Simulation summary

* Fe2 Mg1 Sc3(110) surface in P4/mmm, no. 123, film thickness 6.6 Å: GGA-PBEsol total magnetic moment per atom 0.32 μ_B/atom
* PtPd3Ag2 in P21/m, (100) surface, 7.9 Å film: HSE electronic DOS in a window of about ±0.2 eV centered on the Fermi energy 0.499 states/eV per atom
* Ag2 Cd1 S2 Se2 Si1(110) surface in Fmm2, no. 42, film thickness 8.5 Å: r²SCAN surface energy σ 0.69 J m⁻²
* In5 Ta1 Ti6(010) surface in Cmmm, no. 65, film thickness 19.7 Å: r2SCAN+D3(BJ) WF 4.38 eV
* As2 Cu1 Sb1 in I-42d, no. 122, antimony-site bismuth, site fraction 1/8: DFT-LDA electronic DOS in a window of about ±0.4 eV centered on the Fermi energy 0.249 states/eV per atom
* Hf5 Zn3 in P4/mmm, no. 123: r2SCAN+SOC electronic DOS in a window of about ±0.4 eV centered on the Fermi energy 0.563 states/eV per atom
* β-MgMoO4, molybdenum-site lead (site 1 of 2), site fraction 1/4: rSCAN total magnetic moment per cell 2 Bohr magnetons, maximum site-projected spin moment 0.743 Bohr magnetons, median ħω of optical transitions 7.225 eV
* Ba1 F12 Mn2 Sr1 in R-3m, no. 166: DFT-LDA total magnetic moment per atom 0.38 μ_B/atom
* Bi2 In2 Te5 in P-3m1, no. 164, indium-site lead, site fraction 1/8: DFT-LDA (remark: doubtful) electronic DOS in a window of about ±0.4 eV centered on the Fermi energy 0.355 states/eV per atom
* Bi2MnNiO6 in P21/c, Sn substituting for Bi, 1 in 8: PBEsol+DMFT largest screened d-shell local moment in the paramagnetic phase 3.875 Bohr magnetons, largest instantaneous d-electron local moment 3.963 Bohr magnetons
* H1 N1 Sr1(110) surface in I4mm, no. 107, film thickness 10.6 Å: optB88-vdW computed band gap 1.02 eV
* Cu1 Rh4 Zn3 in I4/mmm, no. 139, neutral vacant zinc site (site 2 of 2), 32-atom simulation cell: SOGGA electronic DOS in a window of about ±0.4 eV centered on the Fermi energy 1.217 states/eV per atom
* SrNiCuSi in P-6m2, (11-20) surface, 8.1 Å film: GGA-PBEsol WF 3.50 eV
* Al1 In6 P7 in R3m, no. 160: BEEF-vdW computed widest DOS gap near the Fermi level EF 0.884 eV, computed energy gap between occupied and unoccupied states 0.884 eV
* Cu1 Rb1 S3 U1 in Cmcm, no. 63, copper-site lead, site fraction 1/6: vdW-DF2 electronic DOS in a window of about ±0.4 eV centered on the Fermi energy 0.601 states/eV per atom, spin polarisation of the electronic states near the Fermi level 87.48 %, total magnetic moment per cell 13 Bohr magnetons, maximum site-projected spin moment 2.139 Bohr magnetons
* P4 Se3 Y8 in C2/m, no. 12: r²SCAN unit-cell edge length a 11.35 Å, unit cell dimension b 11.37 Å, lattice constant c 8.027 Å